Simulation summary

Compound  Space group  System  Method  Remark  Surface energy σ [J/m²]  expt.
(0 0 1)-oriented Sr2SiF8 surface  C2/m  film 4.4 angstroms in thickness  DFT-HSE06  -  0.32  -
Cu6InSn  P-6m2  (11-20) surface, 8.1 Å film  DFT-HSE06  doubtful: it includes the strain energy of another functional's geometry  1.09  -
(10-10)-oriented Na3Sr3Sb2Bi surface  P-62m  film 14.2 angstroms in thickness  DFT-HSE06  -  0.62  -
MgZn2O3  Cc  (010) surface, 4.8 Å film  HISS  doubtful: it includes the strain energy of another functional's geometry  1.31  -
(1 0 0)-oriented CaO3 surface  Aea2  film 11.3 angstroms in thickness  PBEsol+D3(BJ)  doubtful: it includes the strain energy of another functional's geometry  0.78  -
(11-20)-oriented VTlF2 surface  R-3m  film 4.9 angstroms in thickness  DFT-HSE06  doubtful: it includes the strain energy of another functional's geometry  0.65  -
(1 1 0)-oriented TaTcIrAl surface  F-43m  film 6.5 angstroms in thickness  HSE12s  doubtful: it includes the strain energy of another functional's geometry  3.22  -
(11-20)-oriented Na2SrO2 surface  P-3m1  film 5.6 angstroms in thickness  MACE-MPA-0+D3(BJ) (machine-learned potential)  -  1.10  -
(11-20)-oriented 2H-gallium phosphide surface  -  film 3.8 angstroms in thickness  DFT-PBEsol  -  0.66  GaP (zinc-blende, F-43m): surface energy 1.9 J/m² ((110) face)
(0 0 1)-oriented Fe3Ni2 surface  Pmna  film 11.3 angstroms in thickness  EAM (force field)  -  1.89  -
(1 0 0)-oriented BaPd2P4 surface  I4/mmm  film 10.2 angstroms in thickness  rVV10  -  0.69  -
(1 0 0)-oriented ThCr2Si2-type RbCo2Se2 surface  -  film 7.6 angstroms in thickness  HSE03  doubtful: it includes the strain energy of another functional's geometry  0.57  -
(1 0 0)-oriented Mg6RhAg surface  I4/mmm  film 9.1 angstroms in thickness  r2SCAN+SOC  doubtful: it includes the strain energy of another functional's geometry  0.99  -
(1 1 0)-oriented MnFeAl surface  P4/nmm  film 7.9 angstroms in thickness  DFT-r2SCAN  doubtful: the cell isn't fully relaxed  2.17  -
U2CrN3  Immm  (010) surface, 3.7 Å film  MACE-MPA-0 (machine-learned potential)  -  1.81  -
Pd2Cu2Sn  C2/m  (100) surface, 12.6 Å film  DFT-r2SCAN  -  1.18  -
(0 1 0)-oriented Sr5N2S2 surface  C2/m  film 9.7 angstroms in thickness  r2SCAN+D3(BJ)+SOC  doubtful: it includes the strain energy of another functional's geometry  0.78  -
(1 1 0)-oriented Heusler NbNi2Ga surface  Fm-3m  film 8.4 angstroms in thickness  vdW-DF-cx  doubtful: it includes the strain energy of another functional's geometry  2.32  -
(1 0 0)-oriented CaPt2GeSi surface  P4/nmm  film 6.4 angstroms in thickness  DFT-r2SCAN  -  1.01  -
(1 0 0)-oriented RhAg2Zn5 surface  I4/mmm  film 9.8 angstroms in thickness  DFT-HSE06  doubtful: it includes the strain energy of another functional's geometry  1.10  -
(0001)-oriented Ni2InGa2 surface  P-3m1  film 9.7 angstroms in thickness  DFT-HSE06  doubtful: it includes the strain energy of another functional's geometry  1.47  -
(10-10)-oriented Zr3CuAl3Si2 surface  P-62m  film 11.6 angstroms in thickness  DFT-PBEsol  -  1.94  -
(1 1 0)-oriented NbRhAu surface  I4mm  film 7.1 angstroms in thickness  HISS  doubtful: it includes the strain energy of another functional's geometry  1.78  -
(1 0 0)-oriented SrPt2ZnGe surface  I-4m2  film 8.7 angstroms in thickness  DFT-r2SCAN  -  1.01  -